Simulation summary

compound; space group; system; method; density of states N(E) averaged over approximately EF ± 0.4 eV [states/eV per atom]
Al9CoMoNb; P312; Ag on the Al site (Ag_Al) (site 3 of 4), on 1 of 27 sublattice sites; HSE06; 0.453
Ag2PO4; I4/mmm; neutral Ag vacancy (V_Ag), 28-atom host supercell; PBEsol; 0.400
NiAs-type CuSn; -; -; BEEF-vdW; 0.356
HfTiCu2Ge4; P4mm; -; optPBE-vdW; 0.415
TiTa2C3; P-3m1; neutral Ta-on-Ti antisite (Ta_Ti), 48-atom host supercell; HSE12; 0.251
BaSr2Pd; Cmcm; -; MS1; 0.724
GaCuPd2Sc4; R-3m; Al on the Ga site (Al_Ga), on 1 of 4 sublattice sites; r2SCAN; 0.610
fluorite-type Al2Au; -; Ge on the Al site (Ge_Al), on 1 of 16 sublattice sites; HSE06; 0.236